{"compound": "the aqueous cleavage of the Zr-O bond of Zr(OH)2F-OZr(OH)3 (a cluster model of ZrO2) by HF with H3O⁺", "system": "3 further explicit waters, etchant at 1 mol/L, its parts already together, a path on which the metal first binds the new group", "method": "ωB97M-V/C-PCM//B3LYP-D4", "remark": "this method missed its lab check; the change with temperature is unreliable; the metal has fewer neighbors than in many solids, so may react far more easily than its film; the metal may hold too few waters; ωB97M-V's barriers on metals are below measured ones; forms with a further bridge, which can be much lower, were left out", "log₁₀(k_TST/s⁻¹) per bond (80 °C, [preassociated etchant] = 1 M)": 5.8}
{"compound": "the aqueous cleavage of the Al-O bond of AlF2(H2O)-OAl(OH)2(H2O) (a cluster model of Al2O3) by acid hydrolysis with H3O⁺", "system": "3 further explicit waters, etchant at 1 mol/L, hydrolysis", "method": "r2SCAN-D4/SMD//B3LYP-D4", "remark": "this method missed its lab check; the change with temperature is unreliable; the metal has fewer neighbors than in many solids, so may react far more easily than its film; the metal may hold too few waters; ωB97M-V's barriers on metals are below measured ones; forms with a further bridge, which can be much lower, were left out", "log10 k (Eyring, per bond, k in s⁻¹, 80 °C, 1 M etchant)": 7.0, "log10 k (Eyring, per bond, k in s⁻¹, 160 °C, 1 M etchant)": 8.1}
{"compound": "Si-Si scission by OH⁻(aq) (Si model cluster: Si(OH)3-SiH2SiH3)", "system": "3 added explicit waters, c(etchant) = 1 mol/L, along the associative path", "method": "LC-ωPBE-D3(BJ)/SMD//B3LYP-D4", "remark": "this method missed its lab check; the change with temperature is unreliable", "log10 k (Eyring, per bond, k in s⁻¹, 80 °C, 1 M etchant)": 5.3}
{"compound": "Ge–O bond cleavage in GeH3-OH via acid hydrolysis with H3O⁺ in water", "system": "3 added explicit waters, c(etchant) = 1 mol/L, along the associative path", "method": "r2SCAN-D4/SMD//B3LYP-D4", "remark": "this method missed its lab check; the change with temperature is unreliable", "log10 k (Eyring, per bond, k in s⁻¹, 80 °C, 1 M etchant)": 7.2, "log10 k (Eyring, per bond, k in s⁻¹, 160 °C, 1 M etchant)": 6.8}
{"compound": "aqueous Y-O scission with HF as the etching species (YCl2(H2O)-OY(OH)2(H2O) cluster for Y2O3)", "system": "3 extra explicit H2O, [etchant] = 1 M, incoming ligand coordinates to the metal first", "method": "LC-ωPBE-D3(BJ)/SMD//B3LYP-D4", "remark": "this method missed its lab check; the change with temperature is unreliable; another path, with a much lower barrier, may be taken instead; the metal has fewer neighbors than in many solids, so may react far more easily than its film; the metal may hold too few waters; ωB97M-V's barriers on metals are below measured ones; forms with a further bridge, which can be much lower, were left out", "log10 k (Eyring, per bond, k in s⁻¹, 80 °C, 1 M etchant)": 5.3}
{"compound": "wet-etch step in which water, helped by H3PO4, breaks the Si-Si bond of SiH(OH)-Si on an edge of a ten-atom silicon cluster terminated by H (cluster model of the (100) Si face)", "system": "3 added explicit waters, c(etchant) = 1 mol/L, along the associative path", "method": "ωB97M-V/C-PCM//B3LYP-D4", "remark": "this method missed its lab check; the change with temperature is unreliable", "log10 k (Eyring, per bond, k in s⁻¹, 80 °C, 1 M etchant)": -4.6, "log10 k (Eyring, per bond, k in s⁻¹, 160 °C, 1 M etchant)": -3.5}
{"compound": "the aqueous cleavage of the Si-O bond of Si(CH3)(OH)2-OSiH3 (a cluster model of a low-k organosilicate) by HF2⁻", "system": "1 further explicit water, etchant at 1 mol/L, associative path", "method": "ωB97M-V/C-PCM//B3LYP-D4", "remark": "this method missed its lab check; the change with temperature is unreliable; with so few waters the barrier may be far off", "log10 k (Eyring, per bond, k in s⁻¹, 80 °C, 1 M etchant)": 3.3}
{"compound": "aqueous Zr-O scission with H3PO4 as the etching species (Zr(OH)3-OZr(OH)3 cluster for ZrO2)", "system": "2 extra explicit H2O, [etchant] = 1 M, incoming ligand coordinates to the metal first", "method": "PBE0-D3(BJ)/SMD//B3LYP-D4", "remark": "this method missed its lab check; the change with temperature is unreliable; another path, with a much lower barrier, may be taken instead; the metal has fewer neighbors than in many solids, so may react far more easily than its film; the metal may hold too few waters; ωB97M-V's barriers on metals are below measured ones; forms with a further bridge, which can be much lower, were left out", "log10 k (Eyring, per bond, k in s⁻¹, 80 °C, 1 M etchant)": 6.5, "log10 k (Eyring, per bond, k in s⁻¹, 160 °C, 1 M etchant)": 7.7}
{"compound": "Ti(OH)3-NHTi(OH)3 + HCl reaction in water (Ti–N cleavage, cluster model of an oxidized Ti nitride surface)", "system": "pathway with the new ligand coordinating to the metal first, 3 additional explicit waters, preformed etchant complex at 1 mol/L", "method": "r2SCAN-D4/SMD//B3LYP-D4", "remark": "this method missed its lab check; the change with temperature is unreliable; rough, as its top isn't a saddle; the metal has fewer neighbors than in many solids, so may react far more easily than its film; the metal may hold too few waters; ωB97M-V's barriers on metals are below measured ones; forms with a further bridge, which can be much lower, were left out", "log₁₀(k_TST/s⁻¹) per bond (80 °C, [preassociated etchant] = 1 M)": 9.6}